Q: What does r2SCAN+rVV10 give for a neutral Zn vacancy in Li2ZnCl4 (Pnma) (Zn-rich)?
A: The defect formation energy is 5.44 eV.